DFT results

At the HSE06-D3(BJ)//r2SCAN+rVV10 level, the etch step *ZnF + HCl(g) → *ZnF-Cl + H (on 1 F), where Cl is shared with Zn (HCl splitting its H-Cl bond) on fluorinated ZnO(0001) (wurtzite) with a bridging-F coverage of 5.6 nm⁻² (at a site with one Zn that starts bonded to O at 1.93, O at 1.93, O at 1.94 and F at 2.07 Å, 1.08 nm² cell) (remark: not checked against measurements; other bonds change too; the polar slab has an unscreened field) shows a ΔE_min of the same dissociation, separated reactants → lowest product found, any bonding of -1.48 eV.